Simulation summary

Compound, Symmetry, Case, Functional, Remark, Result
CsCa(NO₂)₃, R3, electron transport, HSE06 + spin-orbit coupling, "The electrons are so heavy that they may hop rather than move in bands, which the calculation assumes", absolute Seebeck coefficient S(T = 300 K) at doping level N = 1e+18 cm⁻³ -743 uV/K; absolute Seebeck coefficient S(T = 300 K) at doping level N = 1e+19 cm⁻³ -545 uV/K; absolute Seebeck coefficient S(T = 300 K) at doping level N = 1e+20 cm⁻³ -348 uV/K; absolute Seebeck coefficient S(T = 300 K) at doping level N = 1e+21 cm⁻³ -159 uV/K
Bi₂ZnPdO₆, R3, hole transport, HSE06 + spin-orbit coupling, -, absolute Seebeck coefficient S(T = 300 K) at doping level N = 1e+18 cm⁻³ 644 uV/K; absolute Seebeck coefficient S(T = 300 K) at doping level N = 1e+19 cm⁻³ 446 uV/K; absolute Seebeck coefficient S(T = 300 K) at doping level N = 1e+20 cm⁻³ 256 uV/K; absolute Seebeck coefficient S(T = 300 K) at doping level N = 1e+21 cm⁻³ 118 uV/K
scheelite-type AgIO₄, -, electron transport, r2SCAN + spin-orbit coupling, "The undoped crystal's own electrons and holes change the coefficient by 10 μV/K or more up to 10¹⁹ per cm³ at 600 K and up to 10¹⁹ at 900 K, and the second set's often at heavier doping and lower temperature too. Those values hang on the gap, and on giving electrons and holes the same relaxation time. r2SCAN usually makes a gap too narrow. HSE06 gives these bands a gap of 1.62 eV", absolute Seebeck coefficient S(T = 300 K) at doping level N = 1e+18 cm⁻³ -365 uV/K; absolute Seebeck coefficient S(T = 300 K) at doping level N = 1e+19 cm⁻³ -179 uV/K; absolute Seebeck coefficient S(T = 300 K) at doping level N = 1e+20 cm⁻³ -53 uV/K
ordered Hg₀.₅Zn₀.₅Se, Cm, electron transport, r2SCAN + spin-orbit coupling, "The undoped crystal's own electrons and holes change the coefficient by 10 μV/K or more up to 10¹⁸ per cm³ at 900 K, and the second set's often at heavier doping and lower temperature too. Those values hang on the gap, and on giving electrons and holes the same relaxation time. r2SCAN usually makes a gap too narrow. HSE06 gives these bands a gap of 0.84 eV", absolute Seebeck coefficient S(T = 300 K) at doping level N = 1e+18 cm⁻³ -135 uV/K; absolute Seebeck coefficient S(T = 300 K) at doping level N = 1e+19 cm⁻³ -45 uV/K
Mg2Nb2O7, C2/m, electrons, r2SCAN + spin-orbit coupling, -, absolute Seebeck coefficient S(T = 300 K) at doping level N = 1e+18 cm⁻³ -607 uV/K; absolute Seebeck coefficient S(T = 300 K) at doping level N = 1e+19 cm⁻³ -409 uV/K; absolute Seebeck coefficient S(T = 300 K) at doping level N = 1e+20 cm⁻³ -219 uV/K; absolute Seebeck coefficient S(T = 300 K) at doping level N = 1e+21 cm⁻³ -72 uV/K
VBO₄, I4̄, electron transport, HSE06 + spin-orbit coupling, -, absolute Seebeck coefficient S(T = 300 K) at doping level N = 1e+18 cm⁻³ -735 uV/K; absolute Seebeck coefficient S(T = 300 K) at doping level N = 1e+19 cm⁻³ -538 uV/K; absolute Seebeck coefficient S(T = 300 K) at doping level N = 1e+20 cm⁻³ -348 uV/K; absolute Seebeck coefficient S(T = 300 K) at doping level N = 1e+21 cm⁻³ -192 uV/K
ordered PbZr₀.₅Ti₀.₅O₃, Cm, electron transport, r2SCAN + spin-orbit coupling, -, absolute Seebeck coefficient S(T = 300 K) at doping level N = 1e+18 cm⁻³ -509 uV/K; absolute Seebeck coefficient S(T = 300 K) at doping level N = 1e+19 cm⁻³ -316 uV/K; absolute Seebeck coefficient S(T = 300 K) at doping level N = 1e+20 cm⁻³ -156 uV/K; absolute Seebeck coefficient S(T = 300 K) at doping level N = 1e+21 cm⁻³ -70 uV/K
SmOBr, P4/nmm, electrons, HSE06, -, absolute Seebeck coefficient S(T = 300 K) at doping level N = 1e+18 cm⁻³ -444 uV/K; absolute Seebeck coefficient S(T = 300 K) at doping level N = 1e+19 cm⁻³ -250 uV/K; absolute Seebeck coefficient S(T = 300 K) at doping level N = 1e+20 cm⁻³ -91 uV/K; absolute Seebeck coefficient S(T = 300 K) at doping level N = 1e+21 cm⁻³ -89 uV/K